Simulation summary

| Crystal | System | Theory | Remark | Result |
|---|---|---|---|---|
| α-AlF3(01-12) at its fivefold site | ligand transfer F* + BCl3 → Cl* + BFCl2, which hands Cl to a top Al atom (originally bonded to 5 F), 1.92 nm² cell | HSE06-D3(BJ)//r2SCAN+rVV10 | not checked against measurements | E_ads before reaction (negative = bound) -0.98 eV; E(adsorbed products) − E(separated reactants) -0.47 eV |
| otherwise H-passivated Si(001)-2×1 surface | reaction SiH3CH3(g) → SiH2CH3* + H* (dissociative adsorption; SiH2CH3 goes to the Ge atom and H to the Si atom) at the two atoms of one dimer (bare Si and bare Ge), 2.36 nm² simulation cell | ωB97M-V//r2SCAN+rVV10 with a CCSD(T) cluster correction | not checked against measurements | E_ads before reaction (negative = bound) -0.52 eV; reaction energy with the separated reactants as the zero of energy, to the product -2.28 eV |
| OH-terminated α-cristobalite SiO2(101) with 4.9 OH nm⁻² as single silanols | reaction O-InMe2* + O → O-InMe(CH2)* + OH (hydrogen abstraction by a radical; following O-H* + InMe3 → O-InMe2* + CH4; the grafted In is bonded to one O and one OH of the surface), computational cell spanning 1.63 nm^2 | rev-vdW-DF2//r2SCAN+rVV10 | not checked against measurements; no other adsorption site was searched | adsorption energy E_ads of the reactant (negative = exothermic) -0.56 eV |
| clean Ge(001)-(2×1) | reaction PH3(g) → PH2* + H* (dissociative adsorption; PH2 goes to the Ga atom and H to the Ge atom) at the two atoms of one dimer (bare Ge and bare Ga), 2.56 nm² simulation cell | RPBE//r2SCAN+rVV10 | not checked against measurements; the adsorbed state is at another site | E_ads before reaction (negative = bound) -0.41 eV |
| bare MgO(100) | reaction SiMe3(NMe2) → SiMe3* + NMe2* (dissociative adsorption), 1.41 nm² cell | ωB97M-V//r2SCAN+rVV10 | not checked against measurements | E_ads before reaction (negative = bound) -0.95 eV; reaction energy with the separated reactants as the zero of energy, to the product 0.23 eV |
| bare monoclinic HfO2(-111) | etch step *HfBr + HBr(g) → *HfBr-Br + H (on 1 O) (HBr splitting its H-Br bond; once the site has reacted with 1 HBr), 1.31 nm² cell | RPBE//r2SCAN+rVV10 | not checked against measurements | E_ads before reaction (negative = bound) -0.18 eV |
| (2×1) Si(100) with Cl on every dimer atom, one each | etch step (*Si)SiCl3 + Cl(g) → *Si• + SiCl4(g) (Cl• breaking the last Si-Si back bond; once the site has reacted with 2 Cl2), in-plane supercell area: 1.18 nm2 | HSE06-D3(BJ)//r2SCAN+rVV10 | not checked against measurements; includes the strain of a crowded layer; without the halogen atom's spin-orbit coupling | E_ads before reaction (negative = bound) -0.30 eV; energy of reaction between the separated reactants and the separated products -4.20 eV |
| bilayer-stepped 4H-SiC(0001), otherwise H-saturated | reaction SiCl3CH3(g) → SiCl2CH3* + Cl* (dissociative adsorption; SiCl2CH3 goes to the C atom and Cl to the Si atom) at an atom of a step's edge and the lower terrace's nearest (bare C and bare Si), 2.62 nm² simulation cell | HSE06-D3(BJ)//r2SCAN+rVV10 | not checked against measurements | E_ads before reaction (negative = bound) -0.87 eV; reaction energy with the separated reactants as the zero of energy, to the product -2.79 eV |
| chlorine-covered germanium (001) 2×1 surface | reaction GeH4(g) + Cl* → H* + GeH3Cl(g) (exchange with a surface group; the two bonds swap partners) at a surface Ge atom, 2.56 nm² simulation cell | ωB97M-V//r2SCAN+rVV10 | not checked against measurements | E_ads before reaction (negative = bound) -0.16 eV; E(separated products) − E(separated reactants) -0.03 eV; reaction energy excluding product desorption (separated reactants to adsorbed products) -0.41 eV; desorption energy of the volatile product 0.38 eV |
| clean Si(001)-(2×1) with one P atom in the nearest equivalent top-layer site not bonded to the reaction site | reaction AsH3(g) → AsH2* + H* (dissociative adsorption) at the two atoms of one dimer (bare Si and bare Si), 2.36 nm² simulation cell | r2SCAN+rVV10 | not checked against measurements; the adsorbed state is at another site | E_ads before reaction (negative = bound) -1.03 eV |
| amorphous-phase Al2O3, θ(F) = 7.2 nm⁻² | ligand transfer F* + SiHCl(CH3)2 → Cl* + SiHF(CH3)2, which hands Cl to a top Al atom (originally bonded to 2 O and 2 F), in-plane supercell area: 1.11 nm2 | RPBE//r2SCAN+rVV10 | not checked against measurements; one patch of a glass that a learned potential made; the surface is metastable, as it has a lower form | E_ads before reaction (negative = bound) -0.05 eV; energy of reaction between the separated reactants and the separated products -0.04 eV; E(adsorbed products) − E(separated reactants) 0.23 eV; energy to desorb the gaseous product -0.27 eV |
| β-Si3N4(0001) with 6.0 NH2 and 6.0 NH per nm² | etch step (*N)2(*NH)GeF + HF(g) → (*N)2GeF2···*NH2 (HF adding across the Ge-N back bond (to *NH); Ge in place of the reacting Si atom), 1.50 nm² cell | HSE06-D3(BJ)//r2SCAN+rVV10 | not checked against measurements | adsorption energy E_ads before reaction (negative = exothermic) -0.71 eV; product energy minus the sum of the isolated reactant energies 0.01 eV |
| bare Co(0001) | reaction MoF6 → MoF5* + F* (dissociative adsorption), 0.84 nm² cell | r2SCAN+rVV10 | not checked against measurements | E_ads before reaction (negative = bound) -1.83 eV; reaction energy with the separated reactants as the zero of energy, to the product -2.03 eV; E(product, best site found) − E(separated reactants) -2.39 eV |
| clean β2(2×4) reconstruction of GaAs(001) | reaction AsH3(g) → AsH2* + H* (dissociative adsorption; AsH2 goes to the Ga atom and H to the As atom) at a threefold atom at the trench's edge and the dimer atom that it bears (bare Ga and bare As), 2.55 nm² simulation cell | ωB97M-V//r2SCAN+rVV10 | not checked against measurements | E_ads before reaction (negative = bound) -0.69 eV; reaction energy with the separated reactants as the zero of energy, to the product -1.04 eV |
| amorphous InGaZnO4 with 6.9×10¹⁴ OH/cm² | reaction O-GaMe2* + H2O → O-GaMe(OH)* + CH4 (co-reactant's ligand exchange; following O-H* + GaMe3 → O-GaMe2* + CH4; the grafted Ga is bonded to two O of the surface), 1.16 nm² simulation cell | HSE06-D3(BJ)//r2SCAN+rVV10 | not checked against measurements; one patch of a glass that a learned potential made | E_ads before reaction (negative = bound) -0.91 eV; ΔE_rxn from the separated reactants to the separated products, at the most favourable site found -1.12 eV |
| bare GaN(10-10) | etch step Br2(g) → Br (on 1 Ga) + Br (on 1 N) (Br2 breaking its Br-Br bond), 0.99 nm² cell | HSE06-D3(BJ)//r2SCAN+rVV10 | not checked against measurements | adsorption energy E_ads before reaction (negative = exothermic) -1.33 eV; product energy minus the sum of the isolated reactant energies -2.22 eV |
| Ru(0001) at zero adsorbate coverage | etch step SF6(g) → 3 F (each on 1 Ru) + SF3 (near the surface, with no covalent bond to it), where the SF3 is held as a cation (SF6 breaking its S-F bond), in-plane supercell area: 1.01 nm2 | r2SCAN+rVV10 | not checked against measurements | E_ads before reaction (negative = bound) -0.31 eV; reaction energy with the separated reactants as the zero of energy -2.72 eV |
| hydroxylated wurtzite ZnO(0001), with 5.6 bridging OH per nm² | reaction O-H* + WF6 → O-WF5* + HF (first ligand exchange), 1.08 nm² cell | RPBE//r2SCAN+rVV10 | not checked against measurements; a more strongly bound state lies off this path; other bonds change too; the polar slab has an unscreened field | E_ads before reaction (negative = bound) -1.42 eV |
| bare (010) face of alpha-phase MoO3 | ligand transfer O* + NbF5 → O-NbF4* + F*, which hands F to a top Mo atom (originally bonded to 6 O), in-plane supercell area: 1.29 nm2 | ωB97M-V//r2SCAN+rVV10 | not checked against measurements; the slab may be too thin | E_ads before reaction (negative = bound) -0.67 eV; reaction energy with the separated reactants as the zero of energy 0.23 eV; best-site reaction energy, ΔEr, with the separated reactants as the zero of energy 0.05 eV |